* HfLi [P4/nmm, No. 129]: r²SCAN D_calc 7.249 g/cc, average nearest-neighbour interatomic distance 2.968 Å, lattice parameter a 3.115 Å, cell length c 8.756 Å, average distance from the Li site to its 12 nearest neighbors 3.102 Å
* Cs3K2AuSb2 [R-3m]: r2SCAN+D3(BJ) wavenumber of the lowest-lying optical phonon at the Brillouin zone centre (negative if imaginary) 36.78 cm-1, mean clamped-ion dielectric constant 6.272, directionally averaged long-wavelength refractive index 2.504
* ordered Ge0.25Si0.75 [R3m, No. 160], -0.8% biaxial strain parallel to (0001): r²SCAN calculated min. direct gap 1.573 eV
* SiGe3N4O2 [P1]: r²SCAN D_calc 4.179 g/cc, average nearest-neighbour interatomic distance 1.728 Å, lattice parameter a 5.052 Å, b 5.417 Å, cell length c 5.423 Å, avg. distance from Si to its 4 NNs 1.703 Å
* SrCuAsF [P4/nmm, No. 129], [100], [001] shear strain component = +1.12%: r²SCAN wavenumber of the lowest-lying optical phonon at the Brillouin zone centre (negative if imaginary) 63.47 cm-1
* NbTiPtSe6 [P3m1, No. 156]: BEEF-vdW density of electronic states g(E) within roughly 0.2 eV on either side of the Fermi level 0.378 states/eV per atom
* Zr2PtPdGa2 [P-6m2, No. 187]: PBEsol+DMFT calculated Eg 0.00 eV
* LaCuSnS3 [P21/m]: HSE (remark: doubtful: this method may have relaxed the cell to another structure than the given one) atomic volume 24.8 Å³ per atom